Computed values

harmonic transition-state theory on optB88-vdW//rev-vdW-DF2 predicts that Al–ligand bond scission in Al(CH3CH(CH2)CH3)3* giving Al(CH3CH(CH2)CH3)2* + CH3CH(CH2)CH3* on the Al/Ni termination of NiAl(110) (remark: the same calculation in rev-vdW-DF2 missed its lab check on barriers) has a log10 of the forward rate constant in s⁻¹ (200 °C) of 11.2, a log10 of the forward rate constant in s⁻¹ (300 °C) of 11.4, a log10 of the forward rate constant in s⁻¹ (400 °C) of 11.5, a log10 of the backward rate constant in s⁻¹ (300 °C, per site at unit coverages) of 8.0 and a log10 of the reaction probability per collision from the gas (300 °C) of 0.0.

HSE06 on r2SCAN geometries predicts that a Zn atom (neighbours O at 1.90, 1.95, 2.05 and 2.07 Å; nearest metal Zn at 2.83 Å; 4.55 Å from the defect) at an O vacancy (charge +1; the missing O was bonded to 1 In, 2 Ga and 1 Zn; nearest metals Ga at 1.7 Å, Zn at 2.2 Å, In at 2.6 Å, Ga at 2.8 Å and Ga at 3.1 Å) in amorphous In-Ga-Zn oxide (In:Ga:Zn = 1:3:6) (remark: not checked against measurements; a learned potential made the glass; the isotropic part lacks core polarization; this form is never the stable one in HSE06) has an isotropic ⁶⁷Zn hyperfine coupling of 16.1 MHz, a principal ⁶⁷Zn hyperfine value (smallest in size) of 15.5 MHz, a principal ⁶⁷Zn hyperfine value (middle in size) of 15.7 MHz and a principal ⁶⁷Zn hyperfine value (largest in size) of 17.2 MHz.